Computed values

Cd$_{7}$BeS$_{6}$Se$_{2}$ (space group No. 156), under biaxial strain of -2% in the (11-20) plane
functional: r²SCAN
average volume per atom: 24.5 A^3/atom

B$_{2}$SbAs (space group No. 156)
functional: r²SCAN
average volume per atom: 15.9 A^3/atom

C$_{12}$H$_{8}$N$_{2}$Te$_{4}$ (space group No. 2), 0.5 GPa
functional: r2SCAN+D3(BJ)
average volume per atom: 12.6 A^3/atom

NbWPtCu (space group No. 25)
functional: r²SCAN
average volume per atom: 15.0 A^3/atom

Hf3Zr6Ti3Fe2Se4 (space group P31m), at 6 GPa
functional: r2SCAN+rVV10
average volume per atom: 17.4 A^3/atom

Cs2NpCl6 (space group Fm-3m)
functional: GGA-PBEsol
average volume per atom: 32.4 A^3/atom

RuCo$_{2}$NiAl$_{2}$ (space group No. 156), 5 GPa
functional: GGA-PBEsol
average volume per atom: 11.4 A^3/atom

AlB2 (space group P6/mmm), -2% uniaxial strain along [1-100]
functional: DFT-LDA
average volume per atom: 8.2 A^3/atom

TaRh (space group No. 51)
functional: PET-OMat-S (machine-learned potential)
average volume per atom: 16.0 A^3/atom

marcasite-type ruthenium dinitride
functional: MACE-MPA-0 (machine-learned potential)
average volume per atom: 9.4 A^3/atom

Sb$_{2}$InSn (space group No. 123), under biaxial strain of -2% in the (001) plane
functional: PET-OMAD-S (machine-learned potential)
average volume per atom: 26.8 A^3/atom

CsReCl$_{6}$ (space group No. 166), 1 GPa
functional: GGA-PBEsol
average volume per atom: 27.8 A^3/atom